Computed values

zirconium nitride iodide (ZrNI) [No. 59] was studied in HSE06, where its calculated band gap energy E<sub>g</sub> of the free-standing monolayer equals 2.30 eV.
CuAsS<sub>2</sub> [No. 62] was studied in r²SCAN+rVV10, where its calculated band gap energy E<sub>g</sub> of the free-standing monolayer equals 0.40 eV.
CaCo<sub>2</sub>Mn<sub>4</sub>O<sub>12</sub> [No. 1] was studied in HSE06, where its calculated band gap energy E<sub>g</sub> of the free-standing monolayer equals 3.71 eV.
Within HSE06, hafnium disulfide (HfS<sub>2</sub>) [No. 194] is found to have a calculated band gap energy E<sub>g</sub> of the free-standing monolayer of 2.12 eV.
Within HSE06, MgV<sub>2</sub>Cl<sub>6</sub> [No. 12] is found to have a calculated band gap energy E<sub>g</sub> of the free-standing monolayer of 4.44 eV.
Within r²SCAN+rVV10, NiSnSe<sub>4</sub> [No. 12] is found to have a calculated band gap energy E<sub>g</sub> of the free-standing monolayer of 0.29 eV and a calculated SOC-included band gap E<sub>g</sub> of the monolayer of 0.28 eV.
HgPdBr<sub>4</sub> [No. 14] was studied in HSE06, where its calculated band gap energy E<sub>g</sub> of the free-standing monolayer equals 2.53 eV.
FeCrO<sub>2</sub>F<sub>2</sub> [No. 25] was studied in HSE06, where its calculated band gap energy E<sub>g</sub> of the free-standing monolayer equals 3.24 eV.
Al<sub>2</sub>Se<sub>2</sub>S [No. 12] was studied in HSE06, where its calculated band gap energy E<sub>g</sub> of the free-standing monolayer equals 3.06 eV.
Within HSE06, C32H22Cd2N6O14 [P-1] is found to have a calculated band gap energy E<sub>g</sub> of the free-standing monolayer of 4.10 eV.
Within r²SCAN+rVV10, RbPaOBr<sub>4</sub> [No. 12] is found to have a calculated band gap energy E<sub>g</sub> of the free-standing monolayer of 2.61 eV and a calculated SOC-included band gap E<sub>g</sub> of the monolayer of 2.44 eV.
Within r²SCAN+rVV10, BiGaTe [Cm] is found to have a calculated band gap energy E<sub>g</sub> of the free-standing monolayer of 1.06 eV and a calculated minimum direct band gap of the monolayer of 1.14 eV.
Within HSE06, Bi2ZnO4 [C2/m] is found to have a calculated band gap energy E<sub>g</sub> of the free-standing monolayer of 3.54 eV.
Ge<sub>3</sub>As<sub>2</sub>Se<sub>6</sub> [No. 166] was studied in HSE06, where its calculated band gap energy E<sub>g</sub> of the free-standing monolayer equals 0.61 eV.
Within r²SCAN+U+rVV10, Tl2FeCl2F2 [C2/m] is found to have a calculated band gap energy E<sub>g</sub> of the free-standing monolayer of 3.01 eV, a calculated minimum direct band gap of the monolayer of 3.02 eV and a calculated SOC-included band gap E<sub>g</sub> of the monolayer of 2.75 eV.
Within r²SCAN+rVV10, C<sub>7</sub>H<sub>6</sub>AgNO<sub>2</sub> [No. 33] is found to have a calculated band gap energy E<sub>g</sub> of the free-standing monolayer of 2.75 eV.
Cd2GeBr6 [P-31m] was studied in HSE06, where its calculated band gap energy E<sub>g</sub> of the free-standing monolayer equals 4.01 eV.
Within r²SCAN+rVV10, CdSb<sub>2</sub>F<sub>12</sub> [No. 2] is found to have a calculated band gap energy E<sub>g</sub> of the free-standing monolayer of 5.21 eV, a calculated minimum direct band gap of the monolayer of 5.27 eV and a calculated SOC-included band gap E<sub>g</sub> of the monolayer of 5.21 eV.
Within r²SCAN+rVV10, palladium(II) fluorosulfate (PdS<sub>2</sub>O<sub>6</sub>F<sub>2</sub>) [No. 147] is found to have a calculated band gap energy E<sub>g</sub> of the free-standing monolayer of 1.94 eV and a calculated monolayer minimum same-spin direct bandgap of 2.59 eV.
Within HSE06, cadmium iodide (CdI<sub>2</sub>) [No. 166] is found to have a calculated band gap energy E<sub>g</sub> of the free-standing monolayer of 3.45 eV.
Within HSE06, AlSe2 [C2/m] is found to have a calculated band gap energy E<sub>g</sub> of the free-standing monolayer of 1.85 eV.
Within HSE06, C14H14MnN2O5S2 [C2/c] is found to have a calculated band gap energy E<sub>g</sub> of the free-standing monolayer of 3.56 eV.
Within r²SCAN+rVV10, MnFeSe<sub>4</sub> [No. 12] is found to have a calculated band gap energy E<sub>g</sub> of the free-standing monolayer of 0.00 eV and a calculated monolayer band gap in one spin channel of 0.17 eV.
RaPb2I6 [C2/m] was studied in HSE06, where its calculated band gap energy E<sub>g</sub> of the free-standing monolayer equals 3.56 eV.